Relaxed structures from a DFT study of O on C's site next to S on C's site in C (Fd-3m)

They can include metastable forms, forms that only their symmetry keeps from distorting, and reference structures, such as a clean host or a free molecule. Many lattices were held, and may come from another functional. Learned potentials proposed many of the starting structures, and made any amorphous part.

A supercell with the defect (214 C, 1 O and 1 S atoms, charge +2), relaxed in r2SCAN:
216
Lattice="0 0 10.6793 0 -10.6793 0 10.6793 0 0" pbc="T T T"
O 1.91 -4.58 0.129
C 0.442 -10.232 0.443
C 4.008 -10.24 0.444
C 7.57 -10.239 0.445
C 2.229 -8.466 0.448
C 5.818 -8.488 0.447
C 9.347 -8.451 0.446
C 4.125 -6.795 0.392
C 7.57 -6.678 0.444
C 5.796 -4.899 0.448
C 9.334 -4.888 0.438
C 0.387 -3.057 0.436
C 7.562 -3.112 0.443
C 2.219 -1.324 0.438
C 5.782 -1.338 0.446
C 9.329 -1.319 0.44
C 0.449 -6.654 0.453
C 3.984 -3.119 0.453
C 3.12 -9.356 1.339
C 6.692 -9.361 1.337
C 10.23 -9.348 1.335
C 1.323 -7.59 1.343
C 4.952 -7.621 1.343
C 8.459 -7.566 1.335
C 6.686 -5.789 1.339
C 10.227 -5.779 1.329
C 4.92 -3.993 1.343
C 8.45 -4.001 1.334
C 1.247 -3.916 1.327
C 3.109 -2.217 1.329
C 6.679 -2.22 1.335
C 10.204 -2.194 1.331
C 1.331 -0.441 1.334
C 4.896 -0.449 1.335
C 8.451 -0.441 1.333
S 3.164 -5.833 1.384
C 2.225 -10.24 2.227
C 5.792 -10.244 2.228
C 9.343 -10.236 2.225
C 0.433 -8.47 2.23
C 4.017 -8.482 2.236
C 7.574 -8.462 2.228
C 5.812 -6.686 2.236
C 9.346 -6.676 2.225
C 0.449 -4.903 2.204
C 7.57 -4.894 2.227
C 2.233 -3.119 2.204
C 5.8 -3.103 2.23
C 9.338 -3.108 2.221
C 0.438 -1.328 2.221
C 4.006 -1.336 2.225
C 7.566 -1.333 2.225
C 2.173 -6.795 2.345
C 4.125 -4.843 2.345
C 1.335 -9.355 3.122
C 4.904 -9.359 3.124
C 8.458 -9.348 3.118
C 6.689 -7.573 3.123
C 10.231 -7.568 3.118
C 1.323 -5.792 3.14
C 8.459 -5.785 3.116
C 3.122 -3.993 3.141
C 6.686 -4.005 3.122
C 10.235 -3.997 3.109
C 1.327 -2.225 3.109
C 4.898 -2.221 3.118
C 8.453 -2.223 3.116
C 3.116 -0.449 3.116
C 6.678 -0.448 3.118
C 10.232 -0.444 3.116
C 3.124 -7.621 3.172
C 4.952 -5.794 3.172
C 0.443 -10.238 4.006
C 4.008 -10.244 4.011
C 7.567 -10.237 4.006
C 2.228 -8.487 4.037
C 5.792 -8.461 4.011
C 9.345 -8.458 4.008
C 0.433 -6.68 4.02
C 4.017 -6.686 4.032
C 7.574 -6.678 4.011
C 2.229 -4.899 4.016
C 5.818 -4.897 4.037
C 9.347 -4.896 4.001
C 0.445 -3.115 4
C 4.01 -3.103 4.02
C 7.569 -3.113 4.006
C 2.226 -1.338 4.001
C 5.788 -1.335 4.008
C 9.344 -1.334 4.003
C 3.117 -9.361 4.911
C 6.679 -9.348 4.898
C 10.234 -9.346 4.896
C 1.335 -7.572 4.906
C 4.904 -7.573 4.909
C 8.458 -7.567 4.898
C 3.119 -5.789 4.906
C 6.691 -5.787 4.911
C 10.23 -5.785 4.899
C 1.333 -4.003 4.895
C 4.902 -4.005 4.906
C 8.457 -4.002 4.893
C 3.115 -2.22 4.899
C 6.676 -2.225 4.896
C 10.232 -2.223 4.89
C 1.332 -0.447 4.893
C 4.898 -0.448 4.898
C 8.455 -0.445 4.895
C 2.226 -10.239 5.789
C 5.787 -10.237 5.786
C 9.344 -10.234 5.784
C 0.443 -8.457 5.788
C 4.008 -8.462 5.794
C 7.567 -8.457 5.786
C 2.225 -6.678 5.79
C 5.792 -6.678 5.794
C 9.343 -6.675 5.786
C 0.442 -4.893 5.782
C 4.008 -4.894 5.79
C 7.57 -4.896 5.789
C 2.223 -3.111 5.782
C 5.787 -3.113 5.788
C 9.342 -3.112 5.779
C 0.442 -1.333 5.779
C 4.005 -1.333 5.786
C 7.564 -1.334 5.784
C 1.333 -9.343 6.676
C 4.898 -9.348 6.678
C 8.455 -9.345 6.675
C 3.116 -7.566 6.678
C 6.678 -7.567 6.678
C 10.232 -7.566 6.673
C 1.331 -5.784 6.67
C 4.896 -5.785 6.678
C 8.451 -5.783 6.671
C 3.114 -4.001 6.67
C 6.673 -4.002 6.676
C 10.227 -4 6.665
C 1.33 -2.217 6.665
C 4.896 -2.223 6.673
C 8.451 -2.222 6.671
C 3.114 -0.441 6.671
C 6.675 -0.445 6.675
C 10.232 -0.442 6.671
C 9.329 -4.891 7.548
C 0.435 -3.104 7.548
C 2.221 -1.319 7.548
C 0.442 -10.229 7.562
C 4.005 -10.236 7.562
C 7.564 -10.234 7.563
C 2.226 -8.451 7.567
C 5.788 -8.458 7.564
C 9.344 -8.453 7.563
C 0.438 -6.671 7.557
C 4.006 -6.676 7.565
C 7.566 -6.675 7.562
C 2.219 -4.888 7.553
C 5.782 -4.896 7.567
C 4.001 -3.108 7.557
C 7.559 -3.112 7.562
C 5.784 -1.334 7.563
C 9.34 -1.33 7.559
C 3.115 -9.349 8.45
C 3.109 -5.779 8.446
C 6.679 -5.785 8.45
C 10.203 -5.781 8.423
C 1.321 -3.99 8.423
C 8.445 -4 8.447
C 3.111 -2.194 8.423
C 10.226 -2.217 8.446
C 1.33 -0.435 8.447
C 6.676 -9.346 8.454
C 10.232 -9.34 8.452
C 1.327 -7.559 8.455
C 4.898 -7.568 8.45
C 8.453 -7.566 8.452
C 4.889 -3.997 8.455
C 6.671 -2.223 8.452
C 4.896 -0.444 8.452
C 8.451 -0.442 8.452
C 2.224 -10.232 9.341
C 5.787 -10.239 9.342
C 9.342 -10.229 9.341
C 0.445 -8.45 9.344
C 4.011 -8.47 9.332
C 7.569 -8.457 9.342
C 2.233 -6.654 9.348
C 5.8 -6.68 9.332
C 9.338 -6.671 9.337
C 0.388 -4.885 9.286
C 3.985 -4.903 9.348
C 7.562 -4.893 9.34
C 2.216 -3.058 9.286
C 5.78 -3.115 9.344
C 9.328 -3.105 9.334
C 0.435 -1.319 9.334
C 4.001 -1.328 9.337
C 7.559 -1.333 9.341
C 1.247 -5.776 10.145
C 3.106 -3.917 10.145
C 4.902 -9.356 10.234
C 1.334 -9.344 10.233
C 8.457 -9.343 10.232
C 3.123 -7.59 10.222
C 6.686 -7.572 10.234
C 10.235 -7.559 10.227
C 4.921 -5.793 10.222
C 8.451 -5.784 10.231
C 6.675 -4.003 10.233
C 10.204 -3.991 10.22
C 1.321 -2.194 10.22
C 4.889 -2.226 10.227
C 8.445 -2.217 10.229
C 3.114 -0.441 10.231
C 6.673 -0.447 10.232
C 10.227 -0.435 10.229
